First-principles data

hydroxylated α-cristobalite SiO2(101) (single silanols, 4.9 OH/nm²), O atom (in C4H13N2O3Si; bonded to H and O; accepting an H bond from O, donating an H bond to O) of the adsorbed product of the step O-SiH(NMe2)2* + O3 → O-Si(NMe2)2(OOOH)* (earlier: SiH(NMe2)3 binds at O-H and loses NMe2 as HNMe2), 0.61 nm⁻² coverage by r²SCAN ΔSCF on r²SCAN+rVV10 geometries (remark: not checked against measurements; the product may have lower forms; less sure, as electrons probably drifted into a level that the hole pulls down) -> ΔBE(O 1s) vs. O bonded to O in O3(g) -1.96 eV, final-state contribution to the O 1s core-level shift relative to O bonded to O in gas-phase O3 -1.40 eV
amorphous In-Ga-Zn-O (In:Ga:Zn = 1:3:6), O atom (of a hydroxyl; neighbours Zn at 2.05 Å (which has 4 O), Zn at 2.06 Å (4 O), Zn at 2.09 Å (4 O); H at 1.005 Å; 1.0 Å from the defect) at interstitial H (charge +1; as a hydroxyl; nearest metals Zn at 2.3 Å, Zn at 2.4 Å, Zn at 2.8 Å, Zn at 2.9 Å and In at 2.9 Å) by r²SCAN ΔSCF (remark: a learned potential made the glass; without the cell's charged background, about 0.2 eV higher per unit of positive charge) -> XPS chemical shift ΔEb of the O 1s level relative to its mean in the defect-free film 1.35 eV
pristine (-111) facet of m-ZrO2, O atom (in C3H7O; bonded to C, and to Zr of the surface) of reacted Ti(OiPr)4 (split into C9H21O3Ti (on O and Zr) and C3H7O (on Zr)), 0.56 nm⁻² coverage by PBEsol ΔSCF on r²SCAN+rVV10 geometries (remark: not checked against measurements; other products may be lower) -> ΔEB(O 1s) relative to O bonded to C and Ti in the free TTIP molecule -1.02 eV
Hf0.5Zr0.5O2/SiO2 on Si(001), O atom (bonded to 1 H at 0.97 Å, 1 Si at 1.68 Å and 1 Zr at 2.36 Å; bonded to the added H; 0.3 Å into the amorphous Hf0.5Zr0.5O2 from the SiO2/Hf0.5Zr0.5O2 interface nearest the channel's lower face) at interstitial H (charge +1; 1.0 Å into the amorphous Hf0.5Zr0.5O2 from the SiO2/Hf0.5Zr0.5O2 interface nearest the channel's lower face) in a stack by r²SCAN ΔSCF on HSE06 geometries (remark: atoms' shifts narrowly missed their lab check; one small model of the interface; a final state kept from drawing electrons into an empty level; includes this model's interface dipole) -> O 1s XPS chemical shift from the mean line inside the amorphous SiO2 on the top face of the channel in the defect-free stack 2.08 eV
amorphous ternary oxide containing indium and gallium in a mole ratio of 2 to 1, O atom (neighbours Ga at 1.93 Å (which has 4 O), In at 2.10 Å (6 O), In at 2.17 Å (6 O), In at 2.34 Å (7 O)), sample 4, generated by quenching, no defect introduced by r²SCAN ΔSCF (remark: not checked against measurements; a learned potential made the glass) -> XPS chemical shift ΔEb of the O 1s level relative to its mean in the defect-free film 0.11 eV
amorphous In-Ga-Zn-O (In:Ga:Zn = 10:1:1), O atom (neighbours Ga at 1.84 Å (which has 4 O), In at 2.02 Å (6 O), In at 2.10 Å (6 O); 2.98 Å from the defect) at an O vacancy (charge 0; the missing O was bonded to 2 Ga and 1 Zn; nearest metals Ga at 1.5 Å, Ga at 1.7 Å, Zn at 2.1 Å, Ga at 3.2 Å and In at 3.5 Å) by r²SCAN ΔSCF (remark: not checked against measurements; a learned potential made the glass; it may ionize in a larger cell) -> XPS chemical shift ΔEb of the O 1s level relative to its mean in the defect-free film -0.33 eV
Al2O3/4H-SiC(0001) interface, O atom (bonded to 4 Al at 1.77 to 2.14 Å; 2.0 Å from the defect's centre; 2.6 Å into the amorphous Al2O3 from the interface at the C face (000-1) of 4H-SiC) at an O vacancy (charge 0; 2.1 Å into the amorphous Al2O3 from the interface at the C face (000-1) of 4H-SiC) in a stack by r²SCAN ΔSCF on HSE06 geometries (remark: atoms' shifts narrowly missed their lab check; one small model of the interface) -> ΔEB(O 1s) relative to the same atom in the defect-free system 0.73 eV
cuprite (copper(I) oxide), magnesium–vacancy defect pair (MgCu–VO), charge -1, atom: O with 1 Mg at 1.90 Å and 3 Cu at 1.90 to 2.23 Å, part of the defect by r²SCAN ΔSCF (remark: such values missed their lab check) -> O 1s core-electron binding energy shift (ΔCEBE) relative to the pristine lattice -3.01 eV, initial-state O 1s binding-energy shift with respect to the pristine crystal -2.73 eV, final-state relaxation contribution to the O 1s BE shift from the perfect-lattice value -0.28 eV
amorphous In-Ga-Zn-O (In:Ga:Zn = 4:1:1), O atom (neighbours Ga at 1.95 Å (which has 5 O), In at 2.14 Å (5 O), In at 2.16 Å (6 O), In at 2.20 Å (6 O)), sample 5, generated by quenching, no defect introduced by r²SCAN ΔSCF (remark: not checked against measurements; a learned potential made the glass) -> XPS chemical shift ΔEb of the O 1s level relative to its mean in the defect-free film 0.07 eV
amorphous In-Ga-Zn-O (In:Ga:Zn = 3:2:1), hydroxyl's O at interstitial H (charge -1; with two electrons trapped on metals) by HSE06 ΔSCF on r²SCAN geometries (remark: a learned potential made the glass; without the cell's charged background, about 0.2 eV higher per unit of positive charge; most sites may ionize in a larger cell; some sites aren't minima in HSE06; some sites include a lasting rearrangement of the glass; most sites are probably less stable than at charge +1) -> chemical shift of the O 1s binding energy with respect to its average in the defect-free film, averaged over the 6 O atoms bound to 1 In and 1 Ga 1.43 eV, O 1s core-level shift (CLS) averaged over the 3 sites with 1 In, 1 Ga and 1 Zn as bonded neighbours, referenced to the mean O binding energy in the defect-free film 0.66 eV
clean α-Al2O3(0001) surface, O atom (bonded to C and Ti) of intact adsorbed Ti(OiPr)4, 0.73 nm⁻² coverage by r²SCAN ΔSCF on r²SCAN+rVV10 geometries (remark: not checked against measurements) -> ΔEB(O 1s) relative to O bonded to C and Ti in the free TTIP molecule -0.11 eV, initial-state part of the O 1s shift (relative to O bonded to C and Ti in gaseous Ti(OiPr)4) 1.06 eV
HfO2 on Ge(001), O atom (bonded to 3 Hf at 2.06 to 2.19 Å; 3.7 Å from the defect's centre; 1.9 Å into the amorphous HfO2 from the interface) at a Ge dangling bond (backed by three Ge) (charge 0; spin moment 1 μB; 0.4 Å into the Ge from the interface) in a stack by PBEsol ΔSCF on HSE06 geometries (remark: atoms' shifts narrowly missed their lab check; one small model of the interface; the mean of any spin-split line; includes a wider rearrangement of the stack) -> EB − ⟨EB⟩ for O 1s (average taken inside the amorphous HfO2 without the defect) -0.67 eV
α-stannous oxide, vacancy–hydrogen defect pair (V_O–H_i), charge +1, atom: O with 4 Sn at 2.19 to 2.29 Å, 2.6 Å from the defect by HSE06 ΔSCF on r²SCAN geometries (remark: such values missed their lab check; the H fills the vacancy) -> O 1s core-electron binding energy shift (ΔCEBE) relative to the pristine lattice 0.23 eV
amorphous ternary oxide containing gallium and zinc in a mole ratio of 1 to 1, O atom (of a hydroxyl; neighbours Ga at 1.91 Å (which has 4 O), Zn at 2.03 Å (4 O), Zn at 2.12 Å (4 O); H at 1.027 Å; 1.03 Å from the defect) at interstitial H (charge -1; as a hydroxyl; nearest metals Zn at 2.5 Å, Ga at 2.5 Å, Zn at 2.5 Å, Ga at 2.6 Å and Ga at 3.0 Å) by r²SCAN ΔSCF (remark: a learned potential made the glass; metals trap two of the electrons; includes a lasting rearrangement of the glass; without the cell's charged background, about 0.2 eV higher per unit of positive charge) -> XPS chemical shift ΔEb of the O 1s level relative to its mean in the defect-free film 1.60 eV
amorphous HfO2 film on amorphous InGa3Zn2O8, O atom (bonded to 3 Hf at 2.05 to 2.21 Å; 3.1 Å from the defect's centre; 3.4 Å into the amorphous HfO2 from the interface) at an O vacancy with added 2 F (charge 0; 1.4 Å into the amorphous HfO2 from the interface) in a stack by HSE06 ΔSCF (remark: atoms' shifts narrowly missed their lab check; one small model of the interface; includes a wider rearrangement of the stack) -> EB − ⟨EB⟩ for O 1s (average taken inside the amorphous HfO2 without the defect) -0.46 eV
SiO2/Si(111) interface, O atom (bonded to 2 Si at 1.62 to 1.66 Å with an angle of 136°; 3.6 Å from the defect's centre; 0.5 Å into the amorphous SiO2 from the interface) at a Si dangling bond (backed by three Si, a centre of the Pb family) (charge 0; spin moment 1 μB; 1.1 Å into the Si from the interface) in a stack by PBEsol ΔSCF on HSE06 geometries (remark: atoms' shifts narrowly missed their lab check; one small model of the interface; the mean of any spin-split line) -> EB − ⟨EB⟩ for O 1s (average taken inside the amorphous SiO2 without the defect) -1.11 eV
simulation model 2 of a non-crystalline SiO2 layer over non-crystalline InGaZnO4, O atom (bonded to 1 Si at 1.67 Å, 1 Zn at 1.89 Å and 1 In at 2.08 Å; 2.6 Å from the defect's centre; 0.5 Å into the amorphous SiO2 from the interface) at an O vacancy with added 2 F (charge 0; 1.8 Å into the amorphous SiO2 from the interface) in a stack by HSE06 ΔSCF (remark: atoms' shifts narrowly missed their lab check; one small model of the interface; includes this model's interface dipole) -> EB − ⟨EB⟩ for O 1s (average taken inside the amorphous InGaZnO4 without the defect) 0.57 eV
amorphous In-Ga-Zn-O (In:Ga:Zn = 2:1:1), O atom (neighbours Zn at 1.83 Å (which has 3 O), Zn at 1.95 Å (5 O), Zn at 1.97 Å (4 O); 2.78 Å from the defect) at interstitial H (charge -1; as H on metal; nearest metals In at 1.8 Å, In at 2.7 Å, Zn at 2.8 Å, Zn at 2.9 Å and Zn at 3.5 Å) by LAK ΔSCF on r²SCAN geometries (remark: not checked against measurements; a learned potential made the glass; usually not the lowest form at this charge; without the cell's charged background, about 0.2 eV higher per unit of positive charge) -> XPS chemical shift ΔEb of the O 1s level relative to its mean in the defect-free film -0.68 eV
p(2×2)-O/Ir(111) (0.25 ML, fcc hollow), O atom (in OS; bonded to S) of reacted SOCl2 (split into ClOS (on Ir and O) and Cl (on Ir)), 0.98 nm⁻² coverage by r²SCAN ΔSCF on r²SCAN+rVV10 geometries (remark: not checked against measurements; other products may be lower) -> O 1s BE shift (after adding the work function of the surface without adsorbates, reference: O attached to S in SOCl2 vapor) -2.73 eV, O 1s BE shift, initial-state part (adsorbate-free surface WF added, reference: O bonded to S in gas-phase SOCl2) 0.13 eV, electronic relaxation part of the work-function-corrected oxygen 1s XPS shift vs. O attached to S in SOCl2 vapour (Φ of the adsorbate-free surface added) -2.86 eV
Ga2O3 with an amorphous structure, O atom (neighbours Ga at 1.86 Å (which has 4 O), Ga at 1.88 Å (5 O), Ga at 1.95 Å (5 O)), sample 6, generated by quenching, no defect introduced by r²SCAN ΔSCF (remark: not checked against measurements; a learned potential made the glass) -> XPS chemical shift ΔEb of the O 1s level relative to its mean in the defect-free film 0.30 eV
HfSiO4/Si(001) interface, O atom (bonded to 1 Si at 1.62 Å and 1 Hf at 1.94 Å with an angle of 178°; 2.1 Å from the defect's centre; 0.5 Å into the amorphous HfSiO4 from the interface) at an O vacancy (charge 0; 0.4 Å into the amorphous HfSiO4 from the interface) in a stack by HSE06 ΔSCF (remark: atoms' shifts narrowly missed their lab check; one small model of the interface) -> ΔEB(O 1s) relative to the same atom in the defect-free system -0.51 eV
amorphous In-Ga-Zn-O (In:Ga:Zn = 1:2:1), O atom (neighbours Ga at 1.75 Å (which has 3 O), Zn at 1.98 Å (4 O), In at 2.25 Å (6 O); 3.41 Å from the defect) at an O vacancy (charge +2; the missing O was bonded to 2 In and 1 Ga; nearest metals Ga at 2.4 Å, In at 2.4 Å, In at 2.4 Å, Zn at 3.0 Å and In at 3.6 Å) by r²SCAN ΔSCF (remark: not checked against measurements; a learned potential made the glass; without the cell's charged background, about 0.2 eV higher per unit of positive charge) -> XPS chemical shift ΔEb of the O 1s level relative to its mean in the defect-free film 0.47 eV
amorphous In-Ga-Zn-O (In:Ga:Zn = 2:3:1), O atom (of a hydroxyl; neighbours Ga at 1.86 Å (which has 4 O), In at 2.11 Å (6 O); H at 1.023 Å; 1.02 Å from the defect) at interstitial H (charge +1; as a hydroxyl; nearest metals Ga at 2.3 Å, In at 2.6 Å, In at 2.7 Å, In at 2.9 Å and In at 2.9 Å) by LAK ΔSCF on r²SCAN geometries (remark: a learned potential made the glass; without the cell's charged background, about 0.2 eV higher per unit of positive charge) -> XPS chemical shift ΔEb of the O 1s level relative to its mean in the defect-free film 1.00 eV
SiO2/4H-SiC(11-20) interface, O atom (bonded to 1 C at 1.42 Å and 1 Si at 1.68 Å with an angle of 116°; 1.4 Å from the defect's centre; 0.4 Å into the amorphous SiO2 from the interface) at a Si vacancy (charge +1; spin moment 1 μB; 0.7 Å into the 4H-SiC from the interface) in a stack by r²SCAN ΔSCF on HSE06 geometries (remark: atoms' shifts narrowly missed their lab check; one small model of the interface; the mean of any spin-split line; includes a wider rearrangement of the stack; atoms move off their sites) -> ΔEB(O 1s) relative to the same atom in the defect-free system 0.81 eV
(100)-oriented orthorhombic Hf0.5Zr0.5O2 on amorphous SiO2, O atom (bonded to 1 H at 0.96 Å, 2 Hf at 2.21 to 2.37 Å and 1 Zr at 2.29 Å; bonded to the added H; 4.5 Å into the orthorhombic Hf0.5Zr0.5O2 from the interface) at interstitial H (charge +1; 3.9 Å into the orthorhombic Hf0.5Zr0.5O2 from the interface) in a stack by PBEsol ΔSCF on HSE06 geometries (remark: atoms' shifts narrowly missed their lab check; one small model of the interface; the alloy is an ordered stand-in) -> chemical shift of the O 1s line relative to its mean in defect-free orthorhombic Hf0.5Zr0.5O2 2.12 eV, initial-state component of the O 1s BE shift with respect to the mean line in undefected orthorhombic Hf0.5Zr0.5O2 1.44 eV, final-state relaxation contribution to the O 1s binding energy shift relative to the average for atoms inside pristine orthorhombic Hf0.5Zr0.5O2 0.68 eV
cubic scandia, nitrogen–vacancy defect pair (NO–VSc), charge +2, on the Sc site with 6 O at 2.08 to 2.16 Å, atom: O with 1 N at 1.27 Å and 3 Sc at 2.33 to 2.53 Å, 1.3 Å from the defect by PBEsol ΔSCF on r²SCAN geometries (remark: such values missed their lab check; less sure, as charge may have moved towards the hole) -> O 1s core-electron binding energy shift (ΔCEBE) relative to the pristine lattice 3.97 eV
monoclinic HfO2 (space group P21/c), La on Hf's site next to a vacancy of O, charge -1, on the O site with 3 Hf at 2.04 to 2.14 Å, atom: O with 2 Hf at 1.98 to 2.08 Å and 1 La at 2.24 Å, 2.2 Å from the defect by r²SCAN ΔSCF (remark: such values missed their lab check) -> O 1s core-level shift relative to the same site in the perfect crystal -0.61 eV, O 1s XPS chemical shift vs. the mean of all oxygen sites in the defect-free crystal -0.85 eV, initial-state contribution to the O 1s core-level shift relative to the same site in the perfect crystal -0.58 eV, screening contribution to the O 1s binding-energy shift with respect to the corresponding site in the pristine crystal -0.03 eV
amorphous Al2O3 on amorphous InGa3Zn2O8, O atom (bonded to 2 Ga at 1.84 to 1.93 Å and 1 In at 2.16 Å; 1.5 Å from the defect's centre; 6.6 Å into the amorphous InGa3Zn2O8 from the interface) at an O vacancy (charge +2; 6.5 Å into the amorphous InGa3Zn2O8 from the interface) in a stack by PBEsol ΔSCF on HSE06 geometries (remark: atoms' shifts narrowly missed their lab check; one small model of the interface; includes a wider rearrangement of the stack; atoms move off their sites) -> EB − ⟨EB⟩ for O 1s (average taken inside the amorphous InGa3Zn2O8 without the defect) 0.89 eV, O 1s initial-state shift with respect to the average binding energy in the interior of the amorphous InGa3Zn2O8 without the defect 0.94 eV, screening contribution to the O 1s binding-energy shift with respect to the average inside the a-InGa3Zn2O8 without the defect -0.05 eV
pristine W(110), O atom (bonded to S) of intact adsorbed MeSO3H, 0.88 nm⁻² coverage by r²SCAN ΔSCF on r²SCAN+rVV10 geometries (remark: not checked against measurements; at best metastable, as a reacted form is lower; a charge-transfer final state, so the main line may lie higher) -> core-level O 1s binding-energy shift (relative to O bonded to S in gaseous MeSO3H, after adding the adsorbate-free surface's work function) -0.92 eV, final-state (screening) part of the O 1s shift (relative to O bonded to S in gaseous MeSO3H, after adding the adsorbate-free surface's work function) -2.02 eV
amorphous In-Ga-Zn-O (In:Ga:Zn = 2:1:3), O atom (of a hydroxyl; neighbours Zn at 2.01 Å (which has 5 O), Zn at 2.01 Å (4 O), Zn at 2.02 Å (4 O); H at 0.971 Å; 0.97 Å from the defect) at interstitial H (charge +1; as a hydroxyl; nearest metals Zn at 2.2 Å, Zn at 2.4 Å, Zn at 2.4 Å, Zn at 2.5 Å and Zn at 3.2 Å) by HSE06 ΔSCF on r²SCAN geometries (remark: a learned potential made the glass; includes a lasting rearrangement of the glass; without the cell's charged background, about 0.2 eV higher per unit of positive charge) -> XPS chemical shift ΔEb of the O 1s level relative to its mean in the defect-free film 1.42 eV
a-HfO2/1L-WS2 heterostructure, O atom (bonded to 1 H at 0.96 Å and 2 Hf at 2.09 to 2.26 Å; bonded to the added H; 1.3 Å into the amorphous HfO2 from the interface) at interstitial H (charge +1; 0.5 Å into the amorphous HfO2 from the interface) in a stack by PBEsol ΔSCF on HSE06+D3(BJ) geometries (remark: atoms' shifts narrowly missed their lab check; one small model of the interface) -> EB − ⟨EB⟩ for O 1s (average taken inside the amorphous HfO2 without the defect) 1.48 eV, O 1s initial-state shift with respect to the average binding energy in the interior of the amorphous HfO2 without the defect 0.97 eV, screening contribution to the O 1s binding-energy shift with respect to the average inside the a-HfO2 without the defect 0.51 eV
Al2O3 on (0001) GaN, added O atom (bonded to 3 Ga at 1.92 to 1.93 Å; 1.2 Å into the GaN from the interface at the N face (000-1) of GaN) at an N dangling bond (backed by three Ga) with O in place of the N (charge 0; 1.2 Å into the GaN from the interface at the N face (000-1) of GaN) in a stack by r²SCAN ΔSCF on HSE06 geometries (remark: atoms' shifts narrowly missed their lab check; one small model of the interface; the glass has partly ordered; includes this model's interface dipole) -> EB − ⟨EB⟩ for O 1s (average taken inside the amorphous Al2O3 without the defect) -0.32 eV